1. gas-phase ligand exchange PtH(CH3)(cod) + BH3 ⟶ PtH2(cod) + BH2CH3, cod: 1,5-cyclooctadiene: ωB97X-D3(BJ) Pt-H bond length in the first product (bond formed by the reaction) 1.59 Å, Mayer bond order of the first product's new platinum–hydrogen bond 0.91, q_Pt (Hirshfeld, product 1) 0.17 e, interatomic distance R(B-C) of the newly created bond in the second product 1.56 Å, B-C Mayer BO (bond formed, product 2) 1.16, B Hirshfeld charge (product 2) 0.18 e